Simulation summary

According to ωB97M-V without VV10//ωB97X-D3(BJ), gaseous CoH(iPr-amd) (name: (N,N'-diisopropylacetamidinato)hydridocobalt) has a dipole moment of 4.10 D.

At the ωB97X-D3(BJ) level, gaseous W(OH)4Cl2 shows a dipole moment of 2.27 D.